First-principles data

At the r²SCAN+rVV10 level, interstitial Cl in alpha-SnO (space group P4/nmm) shows a distance from the Cl atom to its nearest neighbour, Sn (charge +1) of 2.29 Å.